* low-density amorphous InGaZnO₄ (5.53 g/cm³), In atom (with a share of the trapped electrons; neighbours O at 2.19, 2.20 and 2.22 Å; nearest metal In at 2.98 Å; 2.71 Å from the defect) at interstitial H (charge -1; as a hydroxyl; nearest metals Zn at 2.5 Å, Ga at 2.6 Å, In at 2.7 Å, Zn at 2.8 Å and Ga at 3.0 Å): HSE06 ΔSCF on r2SCAN geometries (remark: not checked against measurements; a learned potential made the glass; the structure isn't a minimum in HSE06; metals trap two of the electrons, and in HSE06 such forms are almost never as stable as charge +1; includes a lasting rearrangement of the glass; without the cell's charged background, about 0.2 eV higher per unit of positive charge) In 3d core-level shift (CLS) from the mean In binding energy in the pristine film 0.36 eV
* gas-phase oxidative addition of H₂ to Ir(acac)(CO)₂ to give IrH₂(acac)(CO)₂, acac: acetylacetonate: r2SCAN-D4//ωB97X-D3(BJ) (remark: the same calculation in ωB97M-V missed its lab check on transition metals' reaction enthalpies) 298 K reaction enthalpy 1.6 kJ mol⁻¹
* clean Ru(0001) surface, C atom (in C5H16NSi2; bonded to 3 H and Si; one of 5 alike) of reacted SiMe3(NHSiMe3) (split into C5H16NSi2 (on Ru) and CH3 (on Ru)), at a coverage of 0.99/nm²: PBEsol ΔSCF on r2SCAN+rVV10 geometries (remark: not checked against measurements; other products may be lower) core-level C 1s binding-energy shift (relative to C bonded to 3 H and Si in gaseous SiMe3(NHSiMe3), after adding the adsorbate-free surface's work function) -0.46 eV
* isolated slab with 6 metal-atom layers built from bulk P21/c HfO₂ in the (1̄11) orientation, unpassivated, 44 Å² cell containing 2 Gd_Hf and 1 oxygen vacancy, dopants in the second cation layer from the surface: r2SCAN on r2SCAN+rVV10 geometries (remark: the same calculation in r2SCAN+rVV10 missed its lab check) dopant segregation energy relative to the middle of the slab (negative = favorable) -0.336 eV per Gd